Within r²SCAN+rVV10, a surface O atom (bonded to Si, and to Al of the adsorbate; level with the adsorbate-free surface's top heavy atom; one of 2 alike) beside the adsorbed product of the step O-H* + O-AlMe2* → (O)2AlMe* + CH4 (earlier: AlMe3 monomer binds at O-H and loses Me as CH4) on a-SiO<sub>2</sub> (4.1 OH/nm²) (adsorbed at an areal density of 0.69/nm²) (remark: one small patch, and a learned potential made the glass; the surface is metastable, as it has a lower form; the product may have lower forms) is found to have an O–Si bond length of 1.59 angstrom and an oxygen–aluminum bond distance to the adsorbate of 1.69 angstrom. An O atom (bonded to 2 Si of the surface) of reacted MoO2Cl2 (split into Cl2HMoO (with H from the slab, on Ge) and O (on Si)) on H-terminated Si<sub>0.5</sub>Ge<sub>0.5</sub>(100)-(2×1) (one H per dimer atom) (adsorbed at an areal density of 0.82/nm²) was studied in r²SCAN+rVV10 (remark: one random arrangement of the alloy; other products may be lower), where its O(adsorbate)-Si(surface) bond distance equals 1.63 angstrom and its Δz above the uppermost heavy atom of the adsorbate-free surface equals -1.4 angstrom.